DFT results

- cadmium(II) selenide [R3m, No. 160], lattice parameters set to CdS values: GW (G0W0 from r2SCAN) calculated band gap 1.75 eV; vs expt.: unstrained CdSe (P63mc): band gap = 1.73 eV (bulk)
- Al4GeO8 [C2/m]: PBEsol calculated band gap 3.89 eV
- magnesium aluminum oxide [Imma, No. 74], lattice parameters set to MgGa$_2$O$_4$ values: r2SCAN+D3(BJ)-ATM calculated band gap 4.92 eV
- ordered Sn$_{0.5}$Si$_{0.5}$O$_2$ [Cmmm, No. 65]: PBEsol calculated band gap 2.07 eV
- GaGeKS$_3$Se [P1, No. 1]: HSE06 calculated band gap 3.51 eV
- In$_2$Rh [Cmc2$_1$, No. 36]: HSE06 calculated band gap 0.00 eV
- AlCSc$_3$ [P6$_3$/mmc, No. 194], lattice parameters set to Sc$_3$AlO values: r2SCAN+rVV10 calculated band gap 0.00 eV
- La2TeS [P63/mmc]: PBEsol calculated band gap 0.00 eV
- Al$_3$Cu$_2$Ir [P$\bar{3}$m1, No. 164]: HSE03+SOC calculated band gap 0.00 eV
- ordered Ga$_{0.75}$Al$_{0.25}$N [P$\bar{4}$3m, No. 215], +2.4% (001) biaxial strain, out-of-plane dimension fixed: PBEsol calculated band gap 1.92 eV; vs expt.: Ga0.75Al0.25N (alloy, amorphous): optical gap = 4.1 eV (film, from transmission cutoff near 300 nm, UV-visible transmission)
- ScAgSe2 [P2/m]: HSE06 calculated band gap 1.91 eV
- As$_2$BeMgP$_2$Sn$_2$ [P1, No. 1], +1% equibiaxial strain in (001): revTPSS calculated band gap 0.94 eV
- Ga7N3Sb4 [R3]: HSE06 calculated band gap 0.55 eV
- FeRu$_3$Sc$_4$ [Im$\bar{3}$m, No. 229]: HSE06 calculated band gap 0.00 eV
- LaLuO$_8$V$_2$ [I$\bar{4}$m2, No. 119], lattice parameters set to LuInV$_2$O$_8$ values: HSE06 calculated band gap 4.54 eV
- B$_4$InN$_5$ [Imm2, No. 44]: r2SCAN calculated band gap 2.33 eV
- BrCaCl$_5$Pb$_2$ [Cm, No. 8]: HSE06 calculated band gap 4.81 eV
- B$_2$BiFeO$_6$ [R$\bar{3}$, No. 148]: HISS (remark: not the ground state) calculated band gap 3.76 eV
- BiNa$_3$S$_4$ [I$\bar{4}$2m, No. 121]: HSE06 calculated band gap 2.40 eV
- aluminium monotelluride [R$\bar{3}$m, No. 166], +1.5% equibiaxial strain in (0001): evGW0@r2SCAN calculated band gap 1.77 eV
- GeO$_4$Pt [I4$_1$md, No. 109]: HSE06 calculated band gap 2.83 eV
- BeCdPb2P4 [I-4]: r2SCAN (remark: doubtful: the gap is so narrow that the bands may be crossed or inverted) calculated band gap 0.12 eV
- Ag$_2$HgSeSiTe$_3$ [Cm, No. 8]: LDA (remark: doubtful: the gap is so narrow that the bands may be crossed or inverted) calculated band gap 0.14 eV
- GeC [R-3m], -0.5% biaxial strain in the (0001) plane: PBEsol+D3(BJ) calculated band gap 0.25 eV